intermetallic Fe$_3$Co$_8$Pd (space group P2/m, No. 10), -2% (010) biaxial strain by PBEsol (remark: doubtful) => E$_{strain}$ 7.579 meV/atom
PbSn4Se5 (space group I4/mmm), -0.8% biaxial strain in the (001) plane by optB88-vdW => E$_{strain}$ 1.442 meV/atom, average in-plane normal stress (+ tensile, − compressive) -1.052 GPa